At the r2SCAN+rVV10 level, the (11-1) alpha-tetraselenium tetranitride surface shows an ionization energy of 5.89 eV. At the r²SCAN level, the (110) SrHf2(CN2)5 surface in Pmmm shows an ionization energy of 6.07 eV. According to r2SCAN+rVV10, the (102) Mg2HgZnSe4 surface in I-42m has an ionization energy of 6.14 eV. According to r²SCAN, the (221) surface of SrO in Pm-3m has an ionization energy of 2.70 eV.